DFT results

rutile MgF2(210) surface
functional: DFT-r2SCAN
surface energy per unit area: 0.93 J/m^2

Al5As3Se3(132) surface (Pmm2, No. 25)
functional: DFT-r2SCAN
surface energy per unit area: 0.73 J/m^2

Ti3VMo(21-1) surface (P21/m, No. 11)
functional: DFT-r2SCAN
surface energy per unit area: 2.13 J/m^2

LiHf2N3 (Cmcm), (130) surface
functional: DFT-r2SCAN
surface energy per unit area: 1.41 J/m^2